| Formula | Symmetry | System | Theory | Result |
|---|---|---|---|---|
| CsPbScF6 | P312 | - | r2SCAN | electron density-of-states effective mass 2.0 m0; effective density of states in the conduction band at 300 K 7e+19 per cm³; ΔE to next CB 1.10 eV; hole effective mass m_h* 8.0 m0; m_dh* 12 m0; effective valence band density of states (300 K) 1.1e+21 per cm³ |
| LuAP (LuAlO3) | Cmcm | - | HSE06 | calculated band-gap energy 5.26 eV |
| BaZn2Sn2 | I4/mmm | 119Sn Mössbauer spectrum | r2SCAN | Sn isomer shift relative to CaSnO3 or SnO2 1.90 mm/s; quadrupolar splitting for Sn -0.88 mm/s; zz component of the Sn electric-field-gradient tensor in its principal axis system 10.6 ×10²¹ V/m²; Sn-site field-gradient asymmetry parameter 0.00 |
| YHf2Ir3 | P4/mmm | - | r2SCAN | Y 4d orbital occupancy per atom 2.1; barycentre of the filled part of the Y 4d band referenced to the Fermi energy -2.60 eV; Hf 5d orbital occupancy per atom 2.9; barycentre of the filled part of the Hf 5d band referenced to the Fermi energy -3.80 eV; Ir 5d orbital occupancy per atom 8.0; barycentre of the filled part of the Ir 5d band referenced to the Fermi energy -3.35 eV |